DFT results

baddeleyite-type hafnium oxide, nearest-neighbor W_Hf–v_O pair, oxygen site having 3 hafnium neighbours, mean distance 2.08 Å, excess of spin-up over spin-down worth 1 μB at charge +3 and 2 μB at charge +2 by r2SCAN (remark: the spin is unsure; the pair isn't bound at some charges; the host also self-traps holes; such barriers missed their lab check, and real ones can be far lower) → classical hole capture barrier at charge +2 from the configuration coordinate diagram 0.42 eV, hole capture barrier from Marcus theory (initial charge state +2) 0.41 eV
gallium nitride, nearest-neighbor F_N–Ge_Ga pair, spin state with total moment 1 μB for defect charge +2 and 0 μB for defect charge +1 by r2SCAN (remark: one charge is never the lowest (negative U); the pair isn't bound at some charges; such barriers missed their lab check, and real ones can be far lower) → classical electron capture barrier at charge +2 from the configuration coordinate diagram 0.11 eV, non-radiative electron-capture barrier by Marcus theory, starting from charge state +2 0.09 eV, classical hole capture barrier at charge +1 from the configuration coordinate diagram 0.00 eV, hole capture barrier from Marcus theory (initial charge state +1) 0.00 eV
monoclinic IGZO (space group P2/m), nearest-neighbor Si_Ga–v_Ga pair, cation-ordered cell, M = 1 μB at charge +1, M = 0 μB at charge 0 by HSE06 (remark: one charge is never the lowest (negative U); the carrier changes its orbital on the way; from an extrapolated curve; such barriers missed their lab check, and real ones can be far lower) → classical hole capture barrier at charge 0 from the configuration coordinate diagram 0.01 eV
beta-silicon nitride, nearest-neighbor B_Si–C_Si pair, net magnetization 2 μB (q = +1), 1 μB (q = 0), metastable geometry for q = +1 by HSE06 (remark: such barriers missed their lab check, and real ones can be far lower) → classical hole capture barrier at charge 0 from the configuration coordinate diagram 0.07 eV